| crystal | case | method | remark | mean length of the stretching bonds [Å] |
|---|---|---|---|---|
| otherwise H-terminated Si(001)-2×1 | band of the Si-Si stretch of SiH3 bonded to Si (mixed with the motion of the slab's own bonds; 2 modes per cell) at the reacting site after the step Si2H6(g) → SiH3* + SiH3* (at the two atoms of one dimer (bare Si and bare Si)), cell area 2.4 nm² | PBEsol | the product may have lower forms | 2.338 |
| amorphous SiO2 surface with 4.1 OH groups per nm² | band of the C-C stretch of CH bonded to two C (mixed with the skeletal bend at CH bonded to two C; bend of CH bonded to two C; the 4th highest in wavenumber of 4 such; one mode per cell) at the reacting site after the step O-H* + SiPh(OMe)3 → O-SiPh(OMe)2* + MeOH, cell area 1.5 nm² | PBEsol | one small patch, and a learned potential made the glass; the product may have lower forms | 1.395 |